Simulation summary

Compound & Case & Functional & Remark & Result \\
\hline
IrF₆* dissociation to IrF₅* + F* on B/Ir(111) with 21.3 B atoms/nm² & in-plane cell area 1.03 nm² & optB88-vdW//rev-vdW-DF2 & the same calculation in rev-vdW-DF2 missed its lab check on clean surfaces' barriers; the surface itself rearranges; an adsorbed state may be short-lived; the search may have missed a lower arrangement of the layer & activation barrier from the adsorbed reactant 0.06 eV \\
reaction SiH(CH3)3* → SiH(CH3)2* + CH3* on Ru(0001) precovered with 3.1 Me-amd per nm² & 1.59 nm² cell, Me-amd: N,N'-dimethylacetamidinate & optB88-vdW//rev-vdW-DF2 & the same calculation in rev-vdW-DF2 missed its lab check on clean surfaces' barriers; the barrier may be too high, as the path starts above the reactants' lowest state; the barrier may be too low, as DFT didn't follow the whole path & activation barrier from the adsorbed reactant 2.50 eV; energy of the transition state relative to the gas-phase reactant 1.95 eV \\
the reaction Rh(EtCp)(cod)* → Rh(EtCp)* + cod* on Rh(211) precovered with 11.2 H per nm² & 1.78 nm² cell, cod: 1,5-cyclooctadiene & RPBE//rev-vdW-DF2 & an adsorbate's ring lies on the surface, and has nearly left its metal; the barrier may be too high, as the path starts above the reactants' lowest state; a lower path, on which other bonds change too, may exist; DFT didn't follow the whole path; the reactant is unbound in this method, so this means little & activation barrier from the adsorbed reactant 1.92 eV \\